First-principles data

gaseous YCl2(SMe), name: dichloro(methanethiolato)yttrium; ωB97X-D3(BJ); minimum center–ligand bond length r(Y–Cl) 2.436 angstrom; longest center-to-ligand Y–Cl distance 2.457 angstrom; R_Y–S 2.497 angstrom; Cl–Y–Cl valence angle 121 degrees; smallest ∠(Cl–Y–S) 117 degrees; largest Cl–Y–S bond angle 122 degrees
the aqueous cleavage of the Ge-H bond of Ge(SiH3)F2-H (a cluster model of SiGe) by F⁻, 3 further explicit waters, etchant at 1 mol/L, associative path; DLPNO-CCSD(T)/CBS//B3LYP-D4 plus ωB97M-V/SMD solvation (remark: this method missed its lab check; ωB97M-V's barriers for Ge and SiGe are far above those from measured etch rates); Gibbs free energy barrier at 25 °C (largest rise from the reactants or any preceding minimum) 171.6 kJ/mol; lg(k/s⁻¹) per bond from Eyring theory at 25 °C and c(etchant) = 1 mol/L -17.3
amorphous HfO2 with 6.7 OH per nm², reaction O-H* + Hf(MeCp)2Me(OMe) → O-Hf(MeCp)2(OMe)* + CH4 (Hf(MeCp)2Me(OMe) = methoxo(methyl)bis(methylcyclopentadienyl)hafnium) at a full inhibitor layer of acetylacetone (enol) (bound by Hacac + OH* → C5H7O2* + H2O; 3.3 per nm²), 1.19 nm² cell; HSE06-D3(BJ)//r2SCAN+rVV10 (remark: not checked against measurements; a surface atom is drawn up, over an unknown barrier; one patch of a glass that a learned potential made; the separated products may be too high); reaction energy to the fully separated products, referenced to the separated reactants 0.20 eV
an isolated pair of neutral B and Ni atoms, lowest electronic state found, classical scattering by the repulsive part of the potential, by centre-of-mass energy; scalar-relativistic ωB97M-V (remark: not checked against measurements); diffusion cross-section Q⁽¹⁾ at E = 100 eV 1.71 Å²; diffusion cross-section Q⁽¹⁾ at E = 300 eV 0.995 Å²; diffusion cross-section Q⁽¹⁾ at E = 1000 eV 0.445 Å²; diffusion cross-section Q⁽¹⁾ at E = 3000 eV 0.180 Å²
bare TiN(100) against amorphous SiO2 terminated by 4.1 OH per nm², initial uptake of RuO4 after the inhibitor thiophene (100 Pa; a layer with a one-molecule gap in each cell wherever it stays), precursor partial pressure 10 Pa; transition-state theory on rev-vdW-DF2//r2SCAN+rVV10 (no better than guessing on published processes) (remark: this method missed its lab check on sticking probabilities; first steps on ideal surfaces, not a film's selectivity; one patch of a glass that a learned potential made; the limits are for a further step that takes 1 s or no time; the slab has a lower form; this approach missed its lab check on selectivity); lower bound of log10 of the TiN(100)-to-SiO2 uptake-rate ratio at 150 °C 12.2; lower bound of log10 of the TiN(100)-to-SiO2 uptake-rate ratio at 250 °C 10.7; lower bound of log10 of the TiN(100)-to-SiO2 uptake-rate ratio at 350 °C 9.6; upper limit of the common logarithm of the ratio of the uptake rate on the (100) surface of TiN to that on SiO2 at 150 °C 24.7; upper limit of the common logarithm of the ratio of the uptake rate on the (100) surface of TiN to that on SiO2 at 250 °C 23.1; upper limit of the common logarithm of the ratio of the uptake rate on the (100) surface of TiN to that on SiO2 at 350 °C 21.9
wurtzite GaN (P63mc), interstitial Pd, in the lowest form on its migration path; HSE06 (remark: a rival form or path lies close; the supercell may bias an open shell's anisotropy; not checked against measurements); minimum principal component of the elastic dipole tensor, charge state +2, Fermi level at the valence band maximum (positive for expansion) 20.3 eV; middle eigenvalue of the elastic dipole tensor, charge state +2, E_F at the valence band maximum (positive for lattice expansion) 23.4 eV; maximum eigenvalue of the elastic dipole tensor P_ij for q = +2 and E_F = E_VBM (positive = expansive) 25.0 eV
a-InGaZnO (In:Ga:Zn = 1:1:4), O atom (bonded to 1 Ga and 3 Zn at 1.91 to 2.07 Å), quenched sample no. 1, free of defects; r2SCAN (remark: such values missed their lab check; a learned potential made the glass); ¹⁷O quadrupole coupling C_Q (eQV_zz/h) -1.35 MHz; EFG tensor asymmetry 0.47
PtSi (Pnma), interstitial F; PBEsol (remark: the crystal distorts easily, so it may depend on the cell; a host atom left its site as it relaxed); point-defect relaxation volume from a 192-site supercell calculation 14.1 Å³; minimum interatomic distance between the defect atom and Si 1.62 angstrom; Bader charge of the F defect atom -0.90 e